First-principles data

## H_i near the a-HfO2/a-In2O3 interface, z = 6.8 Å into a-In2O3 (z = 0 at interface 2), nearest bonded atoms 1 O at q = +1 and 2 In at q = -1
r2SCAN results
remark: one site in one model; one charge is only metastable; its depth differs with its charge; the same calculation in HSE06 missed its lab check
ε(+1/-1) − E_VBM, a-In2O3: 3.06 eV